First-principles data

[r²SCAN] Sc2Mo3Mn4Ga3C6 (space group P-62m): ρ_calc = 6.76 g/cc, decomposition energy (negative if stable) = 11 meV atom⁻¹, E_coh = 5.43 eV atom⁻¹, N(EF) = 0.27 per eV per atom
[r²SCAN] Y₅Sb₃O₁₄ (space group P2₁/m), no spin: ρ_calc = 5.72 g/cc, E_coh = 6.03 eV atom⁻¹